| Crystal | Space group | Case | Functional | Remark | Minimum eigenvalue of ΔPij = Pij(saddle) − ⟨Pij(ground state)⟩, averaged over orientations, P being the elastic dipole tensor (positive for expansion) [eV] | Middle eigenvalue of ΔP = P_saddle − ⟨P_ground state⟩, with ⟨ ⟩ the average over orientations (positive for lattice expansion) [eV] | Largest eigenvalue of ΔPij = Pij(saddle) − ⟨Pij(ground state)⟩ averaged over orientations (positive for lattice expansion) [eV] |
|---|---|---|---|---|---|---|---|
| c-BN | - | diffusion of interstitial Sb, path: the lowest for long-range travel, charge -1 | HSE06 | a rival form or path lies close; not checked against measurements | -11.7 | 17.7 | 35.8 |
| GaP | - | diffusion of interstitial C, path: the lowest for long-range travel, charge +2 | r2SCAN | not checked against measurements | -4.9 | 2.3 | 9.2 |
| C-type Y2O3 | - | diffusion of interstitial S, path: the lowest for long-range travel, charge +2 | r2SCAN | not checked against measurements | -11.6 | -2.1 | 10.3 |
| rhombohedral LaAlO3 | - | diffusion of interstitial Ge, path: the lowest for long-range travel along one line, charge +4 | HSE06 | rough, as the host's stress is far from linear; a rival form or path lies close; not checked against measurements | -4.6 | -0.8 | 22.5 |
| cubic Sc2O3 | Ia-3 | La migration by the vacancy mechanism, path: the lowest for long-range travel, on Sc's site, paired with a vacancy of Sc, charge -3 | HSE06 | a rival form or path lies close; not checked against measurements | -8.5 | -7.2 | 3.1 |
| zinc blende ZnS | No. 216 | diffusion of interstitial Pd, path: the lowest for long-range travel, charge 0 | HSE06 | not checked against measurements | 0.8 | 2.0 | 3.0 |
| zinc-blende InP | F-43m | S migration by the vacancy mechanism, path: the lowest for long-range travel, on P's site, paired with a vacancy of P, charge +2 | r2SCAN | the pair may not be bound; this method missed its lab check | -2.5 | -1.0 | 13.3 |
| ZnO | - | diffusion of interstitial Pt, path: the lowest for long-range travel within one plane, charge +1 | r2SCAN | a rival form or path lies close; the supercell may bias an open shell's anisotropy; not checked against measurements | -3.2 | -1.0 | 1.8 |